At the vdW-DF2 level, a (110)-oriented tetragonal PtVHf2 surface (space group P4/mmm) (4.6 Å film) shows a DOS within ~0.2 eV of EF of 1.251 states/eV per atom. According to r2SCAN+D4, Ca5Ga (space group P4/mmm) has a DOS within ~0.2 eV of EF of 0.854 states/eV per atom. According to DFT-LDA, a (110)-oriented tetragonal IrRuO4 surface (space group I41md) (6.7 Å film) has a DOS within ~0.2 eV of EF of 0.770 states/eV per atom. At the r²SCAN level, a (100)-oriented monoclinic InPt2Ca2 surface (space group C2/c) (14.5 Å film) shows a DOS within ~0.2 eV of EF of 0.461 states/eV per atom. At the HSE03 level, hexagonal Cu2Hf (space group P6/mmm) shows a DOS within ~0.2 eV of EF of 0.366 states/eV per atom and an average vF of 5.308 10⁵ m/s. At the r²SCAN level, a (110) slab of RhMnTe (about 11 Å thick (on the ordered crystal's own axes), with Cd for the outermost Mn) shows a DOS within ~0.2 eV of EF of 0.481 states/eV per atom, a spin polarization P close to the Fermi level of 37.13 % and a maximum local spin moment of 4.080 μB. At the r²SCAN level, the (100) surface of Nb3Ru (space group Immm) (9.6 Å film) shows a DOS within ~0.2 eV of EF of 0.934 states/eV per atom. At the r2SCAN+rVV10 level, a (100)-oriented monoclinic Ir3Y surface (space group C2/m) (12.9 Å film) shows a DOS within ~0.2 eV of EF of 0.879 states/eV per atom. At the HISS level, a (110)-oriented tetragonal CuCo4Sc5 surface (space group P4/mmm) (6.5 Å film) shows a DOS within ~0.2 eV of EF of 0.574 states/eV per atom. At the GGA-PBEsol level, a (100) film of SrAuBi2 (about 7 Å thick (on the ordered crystal's own axes)) (remark: doubtful) shows a DOS within ~0.2 eV of EF of 0.608 states/eV per atom. According to DFT-LDA, a (100)-oriented monoclinic CuFeZr3 surface (space group C2/m) (7.8 Å film) has a DOS within ~0.2 eV of EF of 1.145 states/eV per atom. According to vdW-DF3-opt1, a (10-10)-oriented trigonal In2La3Ge surface (space group P-3m1) (18.6 Å film) has a DOS within ~0.2 eV of EF of 0.864 states/eV per atom. According to MVS, a (010) slab of AgPt5Ca6 (about 7 Å thick ({110} on the underlying cubic axes), with Mg for the outermost Ca) (remark: doubtful) has a DOS within ~0.2 eV of EF of 0.349 states/eV per atom. At the r2SCAN+D3(BJ)+SOC level, a (11-20)-oriented rhombohedral Bi2AsSe surface (space group R-3m) (10.2 Å film) shows a DOS within ~0.2 eV of EF of 0.265 states/eV per atom. According to r2SCAN+SOC, a (100)-oriented tetragonal BiSnAg2Au2 surface (space group I4mm) (6.2 Å film) (remark: doubtful) has a DOS within ~0.2 eV of EF of 0.301 states/eV per atom. At the GGA-PBEsol level, a (100)-oriented tetragonal AgMgBaGe2 surface (space group I-4m2) (6.8 Å film) shows a DOS within ~0.2 eV of EF of 0.494 states/eV per atom. At the HSE level, the (110) surface of Mo2RhNi (space group Pmmm) (11.0 Å film) shows a DOS within ~0.2 eV of EF of 0.672 states/eV per atom. At the r²SCAN level, the (110) surface of Y5ScAl4 (space group P4/mmm) (10.1 Å film) shows a DOS within ~0.2 eV of EF of 0.851 states/eV per atom. At the GGA-PBEsol level, the (10-10) surface of Pd6Ge2As (space group P-62m) (11.9 Å film) shows a DOS within ~0.2 eV of EF of 0.299 states/eV per atom. According to N12, Hf4TaN4 (space group I4/m) has a DOS within ~0.2 eV of EF of 0.299 states/eV per atom. According to HSE, CaZn3Al (space group I4mm) has a DOS within ~0.2 eV of EF of 0.348 states/eV per atom. At the TASK level, a (100)-oriented orthorhombic GaAu4Hf surface (space group Cmmm) (9.8 Å film) shows a DOS within ~0.2 eV of EF of 0.384 states/eV per atom. According to HSE, a (10-10)-oriented hexagonal Pt2Ca surface (space group P63/mmc) (9.3 Å film) has a DOS within ~0.2 eV of EF of 0.536 states/eV per atom. At the r2SCAN-L level, tetragonal Ga3CuBa (space group I4mm) shows a DOS within ~0.2 eV of EF of 0.409 states/eV per atom.